Crystal; Case; Theory; Remark; Result
α-Ga2O3 (R-3c) with a 6.25% Sn fraction on the Ga sublattice (2.6×10²¹ cm⁻³); regularly spaced neutral dopants, constrained to the pristine r2SCAN cell, no SO coupling; TASK on r2SCAN geometries; the same calculation in HSE06 missed its lab check; "optical effective mass for the same electron doping modeled by a rigid Fermi-level shift in the undoped host 0.539 mₑ; unscreened plasma energy E_p for an equal density of conduction electrons in the frozen band structure of the undoped crystal 2.57 eV"
InAlP2 (P-4m2) with a substitutional Cd concentration of 3.4×10²⁰/cm³ (3.12% of In lattice sites); ordered alloy, periodic dopants in charge state q = 0, undoped lattice parameters from r2SCAN, w/o SOC; LAK on r2SCAN geometries; the same calculation in HSE06 missed its lab check; "hole optical mass from rigid-band filling of the pure host to the same carrier concentration 0.636 mₑ; unscreened plasma frequency ħω_p (rigid-band model of the undoped host, same hole density) 0.859 eV"
2H-WSe2 (P63/mmc) with a substitutional Sb_Se density of 3.2×10²⁰ cm⁻³ (1% of the Se sublattice); non-SOC calculation, bulk layered phase, ordered array of charge-neutral dopants, undoped lattice constants from r2SCAN+rVV10; LAK on r2SCAN+rVV10 geometries; the same calculation in HSE06 missed its lab check; "hole optical mass from rigid-band filling of the pure host to the same carrier concentration 0.827 mₑ; unscreened plasma frequency ħω_p (rigid-band model of the undoped host, same hole density) 0.733 eV"
Se-doped AlSb (F-43m, 6.25% of Sb sites substituted, 1.1×10²¹ cm⁻³); periodic doping, neutral charge state, lattice vectors held at pristine r2SCAN+rVV10 values, SOC off; TASK on r2SCAN geometries; the same calculation in HSE06 missed its lab check; "optical effective mass for the same electron doping modeled by a rigid Fermi-level shift in the undoped host 0.425 mₑ; unscreened plasma energy E_p for an equal density of conduction electrons in the frozen band structure of the undoped crystal 1.86 eV"